Computed values

Formula & Symmetry & System & Functional & Result & measured \\
\hline
GaTa$_4$Si & I422 & - & r²SCAN & principal plasma energy ratio ħω_p,mid/ħω_p,max 0.53; flat-surface solar absorptance 45 %; light transmittance τ$_v$ of a layer of thickness 10 nm under daylight illumination 20 %; localised surface plasmon Q factor (−ε$_1$/ε$_2$) for 633 nm light 0.00; optical reflectivity at a wavelength of 633 nm 52 %; ΔR between polarizations at 633 nm 9 points & - \\
β-GaS & P6$_3$/mmc & - & rev-vdW-DF2 & computed band gap 1.39 eV & band gap = 2.5 eV \\
Sc$_3$GeAs$_2$ & Immm & start: r²SCAN & G0W0@r2SCAN & G0W0 quasiparticle lifetime of electrons 2 eV above the Fermi level 13.7 fs; electron IMFP at 2 eV (G0W0) 6.7 nm; G0W0 quasiparticle lifetime of holes 2 eV below the Fermi level 5.4 fs; hole λ$_{inel}$ (2 eV, G₀W₀) 1.8 nm; electron IMFP at 5 eV (G0W0) 1.4 nm & - \\
Hg$_2$Y$_7$Te$_2$ & Imm2 & - & r2SCAN+rVV10 & E$_{form}$ -0.84 eV/atom & - \\
Na2ZnV2O7 & P-421m & - & HSE & computed band gap 5.06 eV & - \\
Pt$_3$Pd$_3$Ti$_2$ & P6$_3$/mmc & - & r²SCAN & Drude plasma frequency calculated with r2SCAN 2.58 eV; 300 K resistivity of 8-nm-wide square nanowires calculated with the r²SCAN functional 34.3 uOhm cm; electrical resistivity due to phonon scattering at 77 K, calculated with Ziman's formula and the r2SCAN functional 3.69 uOhm cm; Drude relaxation time at 300 K (r2SCAN) 31.7 fs; phonon-limited TCR at 300 K 0.361 % per K; ratio of the largest to the smallest principal resistivity calculated with r2SCAN 1.67 & - \\
Ga$_3$Ca$_2$Ge & P3m1 & (01-12) slab & r²SCAN & surface energy per unit area 0.81 J/m² & - \\
Pt$_5$BaGe$_2$ & Immm & - & r²SCAN & net magnetization 0.00 μB/atom & - \\
TiHg$_3$S$_2$F$_6$ & P-3m1 & - & r2SCAN+U+rVV10 & crystal density 6.24 g/cm³; signed distance to the hull of all other phases (positive above) 53 meV atom⁻¹ & - \\
CuNi$_4$La$_2$Sb$_3$ & P-4m2 & - & r²SCAN & E$_{form}$ -0.66 eV/atom & - \\
Co$_2$WB$_4$ & Immm & - & isotropic Eliashberg theory in r2SCAN & T$_c$ (iso. Eliashberg, r2SCAN) 0.0 K & - \\
Cd5OS4 & I-4 & temperature: 600, bands: hse06, carriers: electrons, doping: 19 & strained cells' levels (r2SCAN, without spin-orbit coupling) & electron deformation potential 3.3 eV & - \\
Ag$_{2}$BeSiTe$_{4}$ & I-4, No. 82 & temperature: 300 & GGA-PBEsol & largest eigenvalue of the κ$_l$ tensor at 300 K (Peierls–Boltzmann equation, DFT-PBEsol) 2.29 W m⁻¹ K⁻¹; orientation-averaged κ$_{ph}$ at 300 K with all elements monoisotopic, from PBEsol Boltzmann transport 2.18 W m⁻¹ K⁻¹; proportion of heat-carrying phonon scattering caused by 4-phonon interactions at 300 K (Peierls-Boltzmann equation, DFT-PBEsol) 21.3 %; phonon mean free path at 50% cumulative lattice thermal conductivity at 300 K (BTE, PBEsol) 61.9 nm; phonon thermal conductivity in the a direction at 300 K from the BTE with PBEsol force constants 2.29 W m⁻¹ K⁻¹; lattice thermal conductivity along the b axis at 300 K from the Boltzmann transport equation with PBEsol 2.29 W m⁻¹ K⁻¹ & - \\
Sb$_4$AsTe$_7$ & P-3m1 & - & optB86b-vdW & average volume per atom 31.4 Å3/atom & - \\
BeCd$_4$Te$_5$ & I-4 & - & full matrix elements in PBEsol, on HSE06's bands & mobility of holes computed using the full matrix elements 97 cm² V⁻¹ s⁻¹ & - \\
titanite-type CaGe$_2$O$_5$ & C2/c & - & r2SCANh & computed lowest direct bandgap 4.52 eV; bandgap calculated with spin–orbit coupling (SOC) 4.50 eV; crystal density 4.87 g/cm³; signed distance to the hull of all other phases (positive above) -10 meV atom⁻¹ & CaGe2O5 (phase not stated): density = 4.86 g/cm³ \\